With GGA-PBEsol, we obtain for CoPdGe4 (space group R-3m) a bulk modulus of 124 GPa. Calculations on ZrTaNbRu3 (space group P4mm) with MACE-MPA-0 (machine-learned potential) yield a bulk modulus of 195 GPa. Calculations on MgCd2ZnS4 (space group R3m) with GAM yield a bulk modulus of 51 GPa. Calculations on TiNbSi2 (space group C2/m) with GGA-PBEsol yield a bulk modulus of 157 GPa. Calculations on GaAl4N2As3 (space group I-4m2) with GGA-PBEsol yield a bulk modulus of 101 GPa. With MACE-MPA-0 (machine-learned potential), we obtain for CdMg2S2O (space group Cm) a bulk modulus of 59 GPa. With PET-OMAD-S (machine-learned potential), we obtain for HfZrTiN3 (space group P-3m1) a bulk modulus of 252 GPa. With GGA-PBEsol, we obtain for WCu2Al (space group P4/mmm) a bulk modulus of 189 GPa. With SevenNet-l3i5 (machine-learned potential), we obtain for Ni4AuCuSn2 (space group Amm2) a bulk modulus of 139 GPa. Calculations on KCu3S2 (space group P-3m1) with GGA-PBEsol yield a bulk modulus of 20 GPa. With LDA, we obtain for KNa2H3 (space group Immm) a bulk modulus of 22 GPa. With PET-MAD-S 1.6 (machine-learned potential), we obtain for MoPt3Cu2 (space group P4/mmm) a bulk modulus of 200 GPa. Calculations on Mg4SbPN6 (space group Cm) with PET-OMAD-S (machine-learned potential) yield a bulk modulus of 134 GPa. With MACE-MPA-0 (machine-learned potential), we obtain for MgZr3C (space group Pm-3m) a bulk modulus of 113 GPa. In experiments on MgSiO3 (perovskite (GdFeO3 type), Pnma), the bulk modulus is 246.4 GPa (Hill average). With GGA-PBEsol, we obtain for MgSiO3 (space group R3c) a bulk modulus of 231 GPa. Calculations on YHfZr2 (space group P4/mmm) with GGA-PBEsol yield a bulk modulus of 81 GPa. Calculations on CdMg2S3 (space group I-4m2) with LDA yield a bulk modulus of 64 GPa. Calculations on CaRhZn2 (space group R3m) with PET-MAD-S 1.6 (machine-learned potential) yield a bulk modulus of 64 GPa. With GGA-PBEsol, we obtain for Sr2MnZnO2Se2 (space group Cm) a bulk modulus of 61 GPa. Calculations on IrAg2Co3 (space group P2/m) with SevenNet-l3i5 (machine-learned potential) yield a bulk modulus of 156 GPa. With GGA-PBEsol, we obtain for RbIF6 (space group R-3m) a bulk modulus of 13 GPa. Calculations on MgCd3S3Se (space group Cm) with PET-OMAD-S (machine-learned potential) yield a bulk modulus of 56 GPa. With PET-OMat-S (machine-learned potential), we obtain for Be2Si2P3Bi (space group C2) a bulk modulus of 76 GPa. Calculations on Hf2Ti2Se3S5 (space group P1) with rVV10 yield a bulk modulus of 38 GPa. Calculations on ZnInGaTe4 (space group I-4) with GGA-PBEsol yield a bulk modulus of 33 GPa. With SevenNet-l3i5 (machine-learned potential), we obtain for AlLa2 (space group C2/c) (remark: doubtful: it relaxed to a cell whose proportions differ from the given one's by over 8%) a bulk modulus of 43 GPa. With GGA-PBEsol, we obtain for Y4AgZn (space group P4/mmm) a bulk modulus of 55 GPa. With PET-OMAD-S (machine-learned potential), we obtain for Li2HgSnSSe3 (space group Cm) a bulk modulus of 34 GPa. Calculations on Ca2PdSe (space group R-3m) with PET-OMat-S (machine-learned potential) yield a bulk modulus of 44 GPa. With MACE-MPA-0 (machine-learned potential), we obtain for TiRu4Al3 (space group I4/mmm) a bulk modulus of 198 GPa. Calculations on Pb3Sn2ZnTe6 (space group C2/m) with MACE-MPA-0 (machine-learned potential) yield a bulk modulus of 28 GPa. Calculations on Rb2AgTlI4 (space group P2/m) with SevenNet-0+D3(BJ) (machine-learned potential) yield a bulk modulus of 12 GPa.